Calculated properties

When Ba2CaCuNi2F14 (Cc) is calculated with r2SCAN+U, the computed least direct gap is 0.44 eV.
When C8H15Cl3N2O4 (P21) is calculated with HSE, the computed least direct gap is 5.89 eV and the computed band gap with spin-orbit coupling is 5.88 eV.